Simulation summary

Ge2S2TeSe [P3m1, No. 156] by PBE+D3(BJ) -> calculated bandgap energy 0.00 eV
Pb3Si3C4Ge2 [P3m1, No. 156], -2% [1-100] uniaxial strain by DFT (LDA) -> calculated bandgap energy 0.00 eV
B2 muriate of potash by HSE06@PBE -> calculated bandgap energy 6.09 eV [lab value: KCl (rock-salt, Fm-3m): band gap = 8.5 eV (approximate)]
AlB5N6 [Amm2, No. 38] by DFT-HSE06 -> calculated bandgap energy 3.81 eV
Li8HfO6 [R-3, No. 148], (11-20) in-plane biaxial strain of +1.2% by PW91 -> calculated bandgap energy 5.38 eV
RbCa4AsO3 [P-6m2, No. 187], in the KCa4AsO3 lattice by PBE0@PBE -> calculated bandgap energy 2.90 eV
Cu3TaSe2S2 [Cmm2, No. 35], (001) in-plane biaxial strain of +2% by DFT-PBEsol -> calculated bandgap energy 1.57 eV
defect chalcopyrite CdGa2S4 [I-4] by GLLB-SC -> calculated bandgap energy 3.85 eV [lab value: band gap = 3.44 eV (defect chalcopyrite, 298 K)]